DFT results

Within PBE, Tl substituting for Cd in CdSnS3 (R-3) (1 in 6) (remark: doubtful: the moment doesn't fit the electron count, so bands are partly filled on this k-mesh) is found to have a net spin moment of the cell of 0.875 μB and a largest spin moment on one atom of 0.139 μB.
The (001) surface of monoclinic CuF2 (P21/c) (4.7 Å film) was studied in PBE, where its surface energy equals 0.59 J/m2.
Within PBEsol, the (010) surface plane of m-HfO2 (7.7 Å film) (remark: doubtful: the cell's symmetry or starting geometry may have kept it from a lower structure) is found to have a surface energy of 2.70 J/m2.
Within optB88-vdW, ScCd3 (#194) is found to have a density of states within about 0.4 eV of the Fermi level of 0.620 states/eV per atom.
Within PBEsol, ordered In0.5Al0.5P0.5As0.5 (#31) is found to have a bulk modulus of 69 GPa.
Within optB88-vdW, the (11-20) surface plane of TlBiSeTe (#160) (6.6 Å film) (remark: doubtful: it includes the strain energy of another functional's geometry) is found to have a surface energy of 0.57 J/m2.
Within LDA, the neutral point defect Li_i in TiSn2Se6 (#148) (36-atom cell) is found to have a density of states within about 0.4 eV of the Fermi level of 0.437 states/eV per atom.
Within rev-vdW-DF2, the (010) surface plane of ordered Hf0.5Ti0.5N (#59) (8.8 Å film) is found to have a density of states within about 0.2 eV of the Fermi level of 0.430 states/eV per atom.
A (10-10) slab of AlAs (about 14 Å thick, with P for the outermost As) was studied in PBE+D3(BJ), where its electron affinity equals 4.05 eV.
The (110) surface plane of MoOS (#216) (5.9 Å film) was studied in HSE06, where its calculated band gap equals 0.00 eV.
Within PET-OMat-S (machine-learned potential), the neutral point defect v_Al (site 2 of 3) in ordered Ga0.5Al0.5N (#156) (48-atom cell, from the pure elements) is found to have a defect formation energy of 8.66 eV.
Within PBEsol, Hf2Zr2CN3 (#160) (remark: doubtful: it includes the strain energy of another functional's geometry) is found to have an energy of formation of -1.74 eV/atom.
Within PBE, the point defect P_S in InAlS3 (#161) (1 in 18) is found to have a substitution energy of 2.12 eV.
Within PET-MAD-S 1.6 (machine-learned potential), ordered AlSb0.25As0.75 (#215) is found to have a bulk modulus of 62 GPa.
The (001) surface plane of ordered Hf0.5Zr0.5N (#141) (6.8 Å film) was studied in vdW-DF-cx (remark: doubtful: it includes the strain energy of another functional's geometry), where its surface energy equals 1.92 J/m2.
Sc2InGaO6 (R3) was studied in MACE-MPA-0 (machine-learned potential), where its volume equals 11.8 Å³/atom.
ordered ReSi0.5Ge0.5 (#4) was studied in PBEsol, where its volume equals 14.1 Å³/atom.
Within PBEsol, the (001) surface plane of AuSn2 (#139) (6.5 Å film) is found to have a mean distance to the nearest neighbour of 2.959 Å, a distance between the film's outermost nuclei of 3.704 Å and a shortest distance between two atoms of 2.959 Å.
GeSiN2O (#9) was studied in PBEsol, where its volume equals 12.9 Å³/atom.
Within HSEsol, the (11-20) surface plane of ordered AlP0.5As0.5 (#160) (7.9 Å film) is found to have an electron affinity of 4.12 eV.
The (001) surface plane of rocksalt InN (7.0 Å film) was studied in PET-OMAD-S (machine-learned potential), where its surface energy equals 0.83 J/m2.
The (110) surface plane of CdO (#225) (8.5 Å film) was studied in PBE, where its work function equals 4.80 eV.
Within PBEsol, the (100) surface of RuNiAl3 (I4mm) (9.2 Å film) is found to have a surface energy of 2.51 J/m2.
Within HSE06@PBE, the (110) surface plane of zincblende Si0.5Sn0.5 (4.3 Å film, hydrogen-capped) is found to have an ionization energy of 5.37 eV.
Sb substituting for Ge in Si2CGe (R3m) (1 in 7) was studied in r2SCAN, where its density of states within about 0.4 eV of the Fermi level equals 0.203 states/eV per atom.
Within r2SCAN, the neutral point defect v_S in Al2CS (#160) (under -2% of biaxial strain in the (0001) plane (on the ordered crystal's own axes), 28-atom cell) is found to have a calculated widest gap near the Fermi level of 1.187 eV and a calculated gap between filled and empty levels of 1.187 eV.
The (001) surface plane of CoCu (#10) (18.2 Å film) was studied in WC, where its work function equals 5.00 eV.
Within r2SCAN, the (100) surface plane of AgInSe2 (#129) (5.9 Å film) is found to have a density of states within about 0.2 eV of the Fermi level of 0.556 states/eV per atom.
Ir3Pt (Pm-3m) was studied in PBEsol, where its density equals 22.45 g/cm³, its mean distance to the nearest neighbour equals 2.723 Å, its lattice constant a equals 3.850 Å, its mean distance from Pt to its 12 nearest neighbours equals 2.723 Å and its mean distance from Ir to its 12 nearest neighbours equals 2.723 Å.
Within SevenNet-0+D3(BJ) (machine-learned potential), a freestanding sheet of ordered Mg0.5Zn0.5Cl2 (#12) (1 layer) is found to have a cleavage energy of 0.18 J/m2.
Within PBEsol, the (010) surface plane of VW2CN2 (#38) (8.5 Å film) is found to have a surface energy of 3.02 J/m2.
Within PBE+D3(BJ), a freestanding sheet of PdNb2S6 (#12) (2 layers) is found to have a mean distance to the nearest neighbour of 2.401 Å, a height between the outermost atoms of 9.393 Å and a mean spacing of the layers of 5.725 Å.